Simulation summary

Cs3ICl2 in P-3m1, #164 / r²SCAN+rVV10 / conduction-band effective mass: 0.40 m₀
Tl4Ru2OCl10 in I4/mmm, #139 / r²SCAN+rVV10 / formation enthalpy: -1.10 eV/atom